First-principles data

According to r2SCAN on r2SCAN+rVV10 geometries, a Br atom (bonded to Ti, and to Al of the surface; Br-Ti 2.63 Å, Br-surface Al 2.41 Å) of intact adsorbed TiBr4 on Al$_2$O$_3$(0001) (α phase, clean surface) (0.73 nm⁻² coverage) (remark: partly dissociated, with a bond stretched by over 18%) has a Br Bader charge (ground state) of -0.66 e, a q$_{Bader}$(Br) with the core hole (hole charge included) of 0.04 e and a ΔN$_{Bader}$ of the adsorbate (core-hole state minus ground state, overestimates charge transfer) of 0.22.
According to r2SCAN on r2SCAN+rVV10 geometries, a Br atom (bonded to 3 Mo of the surface) of adsorbed atomic Br on pristine Mo(110) (0.89 nm⁻² coverage) has a Br Bader charge (ground state) of -0.56 e, a q$_{Bader}$(Br) with the core hole (hole charge included) of -0.07 e and a ΔN$_{Bader}$ of the adsorbate (core-hole state minus ground state, overestimates charge transfer) of 0.51.
At the DFT (r2SCAN) level, Br trapped at a vacancy of Ti in TiAlN2 [I41/amd] (Br next to 6 N and 3 Ti and 1 Al, one Al atom moved from its own site to a site of Ti) shows a Br Bader charge of -0.36 e and a QTAIM atomic basin volume of Br of 15.2 Å^3.
According to r2SCAN on r2SCAN+rVV10 geometries, a Br atom (no bond to the surface; accepting 2 H bonds from N, accepting 2 H bonds from O) of reacted HBr (split into Br (with no bond to the surface) and H (on O)) on AlN(10-10), with one OH on each top Al and one H on each top N (coverage 1.08 per nm²) (remark: the surface is metastable, as it has a lower form; other products may be lower) has a Br Bader charge (ground state) of -0.71 e, a q$_{Bader}$(Br) with the core hole (hole charge included) of 0.07 e and a ΔN$_{Bader}$ of the adsorbate (core-hole state minus ground state, overestimates charge transfer) of 0.21.
At the r2SCAN on r2SCAN+rVV10 geometries level, a Br atom (bonded to Si and Co of the surface) of reacted TiBr4 (split into Br3Ti (on Co and Si) and Br (on Co and Si)) on bare CoSi2(111), ending in a Si-Co-Si trilayer (coverage 0.91 per nm²) (remark: other products may be lower) shows a Br Bader charge (ground state) of -0.54 e, a q$_{Bader}$(Br) with the core hole (hole charge included) of -0.03 e and a ΔN$_{Bader}$ of the adsorbate (core-hole state minus ground state, overestimates charge transfer) of 0.57.